Ti8N5 (P-4m2)
functional: r2SCAN+rVV10
net magnetization: 0.00 μ_B/atom